At the DSH level, enstatite (magnesium metasilicate) ([010], [001] shear strain component = +1.5%) shows a computed E_gap of 8.79 eV. Experiment gives unstrained MgSiO3 (enstatite, Pbca) a band gap of 8.8 eV (300 K, normal-incidence specular reflectance).
According to PET-OMat-S (machine-learned potential), In7P6Sb in R3m has a bulk modulus of 53 GPa.
According to r²SCAN, Mg4MnSe4Te in I-4 has an atomic volume of 27.4 Å³ per atom.
At the vdW-DF-cx level, ZrNi2Sn in P63/mmc shows a near-Fermi-level density of states (DOS, window half-width ≈ 0.2 eV) of 0.692 states/eV per atom.
At the PBEsol level, YCu2Si2 in I4/mmm (under an applied pressure of 16 GPa) shows a reflectance (589 nm) of 51.64 %, a refractive index at a wavelength of 589 nm of 3.210, a k (589 nm) of 2.971, a refractive index at a wavelength of 193 nm of 1.615 and a k (193 nm) of 2.351.
At the PET-OMat-S (machine-learned potential) level, V4Au in Fmmm shows a bulk modulus of 170 GPa.
At the HSE06+D3 level, sulfur(IV) oxide (SO2) in Aea2 shows a computed E_gap of 4.54 eV.
At the MACE-MPA-0 (machine-learned potential) level, CoNiCu3 in Cm shows an atomic volume of 11.6 Å³ per atom.